{"formula": "Ag2GeTe2Se", "sg": "Imm2, no. 44", "xc": "r2SCAN+rVV10", "shear modulus [GPa]": 12, "elastic modulus (E) [GPa]": 33}
{"formula": "ScNbRu2", "sg": "Fm-3m, no. 225", "xc": "DFT (r2SCAN)", "shear modulus [GPa]": 100, "elastic modulus (E) [GPa]": 257}